DFT results

CaScB₄(112̄0) surface (space group P6/mmm, hexagonal), 6.3 Å film | DFT (PBEsol) | density of states within about 0.2 eV of the Fermi energy 0.286 states/eV per atom
YRu₂GeSi(100) surface (space group I4mm, tetragonal), 6.2 Å film | hybrid DFT (HSE06) (remark: doubtful: it includes the strain energy of another functional's geometry) | γ_surf 2.30 J/m2
Sc₃ZrSn₂N₂ (space group P3m1, trigonal), neutral N vacancy defect (VN) (next to 3 Sc and 3 Zr), 32-atom cell, from the pure elements | PET-OMat-S (machine-learned potential) | ΔE_f 4.50 eV
In₂Ga₄P₅Sb (space group Cm, monoclinic), neutral Ga vacancy defect (VGa) (site 4 of 4), 36-atom cell | DFT (r2SCAN) (remark: doubtful: the moment doesn't fit the electron count, so bands are partly filled on this k-mesh) | total magnetization of the cell 0.768 μ_B | maximum atom-resolved spin moment 0.109 μ_B
BaZnAl3, (100) film, about 13 Å thick, with Ga for the outermost Zn | DFT (PBEsol) | density of states within about 0.2 eV of the Fermi energy 0.420 states/eV per atom
Fr₂NaLi₃P₂ (space group Pm, monoclinic) | r2SCANh | theoretical bandgap energy 1.28 eV
RhPt₂Cu₈(001) surface (space group C2/m, monoclinic), 11.1 Å film | r2SCAN+rVV10 | vacuum work function 4.71 eV
ScZr₅Ru₄(101) surface (space group P4/mmm, tetragonal), 12.7 Å film | r2SCAN+rVV10 | vacuum work function 3.89 eV
Au₆Ag₂Zn₃ (space group C2/m, monoclinic) | DFT (PBEsol) | E_form -0.15 eV atom⁻¹
YSc₂Pt₉ (space group P4/mmm, tetragonal), neutral Pt vacancy defect (VPt) (site 4 of 4), 24-atom cell | DFT (r2SCAN) | average outward movement of the atoms coordinating the defect site -0.023 Å | largest displacement of a host atom 0.123 Å
Na3LiO4 (space group Amm2) | DFT (r2SCAN) | mixing enthalpy with respect to P42/mnm LiO and P42/mnm NaO 24.74 meV/atom
ZrTi2In5 (space group I4/mmm) | DFT (r2SCAN) | a-axis length 4.287 Å | cell parameter along the c axis 17.92 Å | ρ 7.673 g cm⁻³ | mean nearest-neighbor separation 2.944 Å | separation of the closest pair of atoms 2.915 Å
Au₄In₃Sb₃ (space group P3m1, trigonal), Cd at the Au position (CdAu) (site 3 of 4), 25% Cd | vdW-DF-cx | density of states within about 0.4 eV of the Fermi energy 0.421 states/eV per atom
rubidium trichlorostannate (space group P2₁/m, monoclinic) | r2SCAN+D3(BJ)-ATM | theoretical minimum direct energy gap 3.420 eV
HgZnO₂ (space group I4̄2d, tetragonal), Ag at the Hg position (AgHg), 1 in 8 | MACE-MPA-0+D3(BJ) (machine-learned potential) | ΔE_sub 0.96 eV
GeSe, Al substituting for Ge in a sheet, 11.1% Al | hybrid DFT (HSE06) (remark: doubtful) | total magnetization of the cell 1 μ_B